Calculated properties

| Compound | Case | Method | Remark | Result |
|---|---|---|---|---|
| 180°-twisted SnS₂ bilayer with AbC CbA stacking | P⊥ = 2 GPa, sites bottom → top, anions uppercase | rev-vdW-DF2 | not checked against measurements; sensitive to the choice of valence shells | relative energy (enthalpy) vs. AbC AcB stacking 191.02 meV per unit cell; spacing of the atomic planes bounding the van der Waals gap 3.405 Å |
| an antiparallel bilayer of ZrSe2 midway between AbC AcB and AbC BaC stacking | under a vertical pressure of 1 GPa, sites lettered from the bottom, anions in capitals | rev-vdW-DF2 | not checked against measurements; sensitive to the choice of valence shells | relative energy (enthalpy) vs. AbC AcB stacking 19.18 meV per unit cell; spacing of the atomic planes bounding the van der Waals gap 3.016 Å |
| antiparallel bilayer PtS₂ halfway between the AbC AcB and AbC BaC stackings | P⊥ = 1 GPa, sites bottom → top, anions uppercase | optB86b-vdW | not checked against measurements; sensitive to the choice of valence shells | relative energy (enthalpy) vs. AbC AcB stacking 33.91 meV per unit cell; spacing of the atomic planes bounding the van der Waals gap 2.810 Å |
| 180°-twisted PtSe₂ bilayer with AbC CbA stacking | P⊥ = 1 GPa, sites bottom → top, anions uppercase | rev-vdW-DF2 | not checked against measurements; sensitive to the choice of valence shells | relative energy (enthalpy) vs. AbC AcB stacking 195.62 meV per unit cell; spacing of the atomic planes bounding the van der Waals gap 3.566 Å |
| antiparallel bilayer of HfSe2 with its upper layer shifted 5/12 of the cell's long diagonal from AbC CbA stacking | under a vertical pressure of 1 GPa, sites lettered from the bottom, anions in capitals, AbC AcB is at 1/3 | r2SCAN+rVV10 | not checked against measurements | relative energy (enthalpy) vs. AbC AcB stacking 10.77 meV per unit cell; spacing of the atomic planes bounding the van der Waals gap 3.102 Å; electrostatic potential offset between vacuum plateaus (top minus bottom) 48.7 mV |